InGa2V3C3Ge3, isolated sheet
functional: GGA-PBEsol
remark: doubtful: the cell and its end members may not have kept one structure
energy of mixing from InVCGe and GaVCGe as such sheets: -9.557 meV/atom